Calculated properties

N3TiZr2 (No. 164), point defect F_{N} (next to 3 Ti and 3 Zr), 16.7% F-doped | DFT (PBE) | mean density of states in a window of roughly ±0.4 eV centred on EF 0.447 states/eV per atom
BiGaMg4 (No. 166), point defect Ag_{Mg} (10-fold site), 1/16 substitution | DFT (PBEsol) | mean density of states in a window of roughly ±0.4 eV centred on EF 0.182 states/eV per atom
PtZnZr2 (No. 99), point defect Al_{Zn}, 12.5% Al-doped | DFT (PBE) | mean density of states in a window of roughly ±0.4 eV centred on EF 0.582 states/eV per atom
Co3Ir3MoTi (No. 6) | DFT (PBE) | mean density of states in a window of roughly ±0.4 eV centred on EF 0.866 states/eV per atom
Mo5W2 (No. 12), point defect Cr_{Mo} (site 3 of 3), 1/20 substitution | DFT (r2SCAN) | mean density of states in a window of roughly ±0.4 eV centred on EF 0.547 states/eV per atom
MoNiSi (F-43m), Co substituting for Ni, 25% Co | revPBE | mean density of states in a window of roughly ±0.4 eV centred on EF 1.125 states/eV per atom | near-EF spin polarization 23.47 % | net magnetic moment of the simulation cell (spin only) 4.569 μB | maximum local spin moment 0.736 μB
PdSe (P42/m), Sb substituting for Pd (site 2 of 3), 1 in 16 | DFT (PBEsol) (remark: doubtful: the average over energy may be far from the value at the Fermi level itself, and can even change the other way) | mean density of states in a window of roughly ±0.4 eV centred on EF 0.256 states/eV per atom
Ge3Si2C (P3m1), Al substituting for Si (next to 4 Ge), 1 in 8 | DFT (PBEsol) | mean density of states in a window of roughly ±0.4 eV centred on EF 0.185 states/eV per atom
PtSe2Te2Ti (No. 6) | r²SCAN+rVV10 | mean density of states in a window of roughly ±0.4 eV centred on EF 0.221 states/eV per atom
Hf4N5Zr (No. 87) | DFT (PBEsol) | mean density of states in a window of roughly ±0.4 eV centred on EF 0.295 states/eV per atom
ReRuB4 (P-6m2) | LAK | mean density of states in a window of roughly ±0.4 eV centred on EF 0.179 states/eV per atom
InGa2PSb2 (P3m1), Te substituting for Sb (next to 3 Ga and 1 In), 1 in 8 | DFT (LDA) | mean density of states in a window of roughly ±0.4 eV centred on EF 0.144 states/eV per atom
MoRu2Al (Fm-3m), Ga substituting for Al, 1 in 8 | AM05 | mean density of states in a window of roughly ±0.4 eV centred on EF 0.763 states/eV per atom
Co3NiSi8 (Pmmm), Fe substituting for Co (site 2 of 2), 1 in 6 | DFT (PBE) | mean density of states in a window of roughly ±0.4 eV centred on EF 0.310 states/eV per atom
IrPt (No. 166), point defect V_{Pt}×, periodic cell with 32 atoms | DFT (LDA) | mean density of states in a window of roughly ±0.4 eV centred on EF 1.243 states/eV per atom
rock-salt InN (Fm-3m), neutral C interstitial, 32-atom cell | DFT (PBEsol) | mean density of states in a window of roughly ±0.4 eV centred on EF 0.129 states/eV per atom
palladium diantimonide (No. 205), point defect Ge_{Sb}, 12.5% Ge-doped | DFT (PBEsol) | mean density of states in a window of roughly ±0.4 eV centred on EF 0.399 states/eV per atom
Zr2TaC2N (I4/mmm), neutral N vacancy, 30-atom cell | DFT (r2SCAN) | mean density of states in a window of roughly ±0.4 eV centred on EF 0.257 states/eV per atom
Lu3Mg2Y (No. 5) | r²SCAN+rVV10 | mean density of states in a window of roughly ±0.4 eV centred on EF 1.198 states/eV per atom
Cu3Sn (No. 194) | DFT (PBEsol) | mean density of states in a window of roughly ±0.4 eV centred on EF 0.264 states/eV per atom
B2Fe2MnNi (No. 42) | DFT (r2SCAN) | mean density of states in a window of roughly ±0.4 eV centred on EF 0.520 states/eV per atom | near-EF spin polarization -11.14 % | maximum local spin moment 2.573 μB
Hf8N5 (P-4m2), neutral Hf vacancy (site 4 of 4), 26-atom cell | DFT (PBEsol) | mean density of states in a window of roughly ±0.4 eV centred on EF 0.483 states/eV per atom
rock-salt LaSe (Fm-3m), neutral La vacancy, 32-atom cell | DFT (PBE) | mean density of states in a window of roughly ±0.4 eV centred on EF 0.553 states/eV per atom
SnGe15 (Cm) | DFT (PBE) | mean density of states in a window of roughly ±0.4 eV centred on EF 0.079 states/eV per atom
titanium(II) selenide (No. 62), (010) surface plane, 5.1 Å thin film | DFT (PBEsol) | mean density of states in a window of roughly ±0.4 eV centred on EF 0.919 states/eV per atom
beryllium (No. 63) | TPSS | mean density of states in a window of roughly ±0.4 eV centred on EF 0.066 states/eV per atom
chromium disilicide (No. 139), point defect H_{i}×, periodic cell with 27 atoms | DFT (r2SCAN) | mean density of states in a window of roughly ±0.4 eV centred on EF 0.131 states/eV per atom
NbO8Ti2W (No. 8) | rSCAN | mean density of states in a window of roughly ±0.4 eV centred on EF 0.152 states/eV per atom
TiNbCo4 (F-43m) | DFT (r2SCAN) | mean density of states in a window of roughly ±0.4 eV centred on EF 1.156 states/eV per atom | near-EF spin polarization 5.15 % | maximum local spin moment 1.410 μB
GeSiSn (No. 156), point defect B_{Si} (next to 1 Ge and 3 Si), 25% B-doped | SCAN | mean density of states in a window of roughly ±0.4 eV centred on EF 0.193 states/eV per atom
C15 Fe2Hf (No. 227), point defect Mo_{Fe}, 1/16 substitution | rev-vdW-DF2 | mean density of states in a window of roughly ±0.4 eV centred on EF 0.920 states/eV per atom | near-EF spin polarization -8.74 % | net magnetic moment of the simulation cell (spin only) 23.17 μB | maximum local spin moment 1.891 μB
rutile vanadium(IV) oxide (No. 136) | DFT (PBE) | mean density of states in a window of roughly ±0.4 eV centred on EF 0.521 states/eV per atom | near-EF spin polarization 79.52 % | maximum local spin moment 1.039 μB